DFT results

PBEsol ΔSCF on r2SCAN+rVV10 geometries gives a Hf atom (in C8H25HfN4; bonded to 4 N, and to O and N of the surface) of reacted Hf(NMe2)4 (turned into C8H25HfN4 (with H from the slab, on N and O)) on amine-functionalized monoclinic HfO2(001) bearing 3.8 bridging NH2 and 3.8 bridging OH groups per square nanometer (areal coverage of 0.95 per square nanometer) (remark: not checked against measurements; the surface is metastable, as it has a lower form; other products may be lower; less sure for a transition metal in a compound) a ΔE_b(Hf 4f7/2) with respect to Hf with 4 N nearest neighbors in gaseous Hf[N(CH3)2]4 of -0.27 eV.